LAK on r2SCAN geometries predicts that a Zn atom (neighbours O at 1.89 and 1.93 Å; H at 1.68 and 1.75 Å; nearest metal Ga at 3.15 Å; 1.68 Å from the defect) at an O vacancy holding two H (charge +1; as two H on metals; the missing O was bonded to 1 Ga and 2 Zn; nearest metals Zn at 1.8 Å, Ga at 2.2 Å, Zn at 2.5 Å, Zn at 3.3 Å and Ga at 3.7 Å) in low-density a-InGaZnO<sub>4</sub> model with ρ = 5.53 g·cm⁻³ (remark: a learned potential made the glass; the structure isn't a minimum in HSE06; the isotropic part lacks core polarization; this form is never the stable one in HSE06) has an a<sub>iso</sub>(⁶⁷Zn) of -49.0 MHz, a principal ⁶⁷Zn HFCC (smallest in magnitude) of -38.8 MHz, an intermediate-magnitude principal value of the ⁶⁷Zn hyperfine tensor of -45.2 MHz and a principal ⁶⁷Zn hyperfine coupling constant of largest magnitude of -63.1 MHz.
HSE06 on r2SCAN geometries predicts that a Zn atom (neighbours O at 1.95, 2.00, 2.01 and 2.02 Å; nearest metal Ga at 2.84 Å; 4.79 Å from the defect) at an O vacancy (charge +1; the missing O was bonded to 1 Ga and 2 Zn; nearest metals Ga at 1.7 Å, Zn at 1.9 Å, Zn at 2.3 Å, Zn at 3.3 Å and Zn at 3.6 Å) in amorphous Ga-Zn mixed oxide with a molar Ga-to-Zn ratio of 1:5 (remark: not checked against measurements; a learned potential made the glass; the structure isn't a minimum in HSE06; the isotropic part lacks core polarization; this form is never the stable one in HSE06) has an a<sub>iso</sub>(⁶⁷Zn) of 9.5 MHz, a principal ⁶⁷Zn HFCC (smallest in magnitude) of 8.8 MHz, an intermediate-magnitude principal value of the ⁶⁷Zn hyperfine tensor of 8.9 MHz and a principal ⁶⁷Zn hyperfine coupling constant of largest magnitude of 10.9 MHz.